Compound	Space group	experiment	Theory	Result
cristobalite-type BPO4	I-4	density 2.802 g/cm³ (high-cristobalite type, X-ray density)	r²SCAN	density 2.79 g/cc; energy relative to competing phases -180 meV atom⁻¹; cohesive energy Ec 5.94 eV per atom
IO3	C2/m, #12	-	r2SCAN+D3	atomic volume 14.0 Å³ per atom
CsZn3ScTe5	R3m, #160	-	r²SCAN	ΔHf -0.92 eV per atom
HfReSi	P-62m, #189	-	r²SCAN	density 13.89 g/cc; energy relative to competing phases -226 meV atom⁻¹; cohesive energy Ec 7.03 eV per atom; electronic DOS g(EF) 0.22 per eV per atom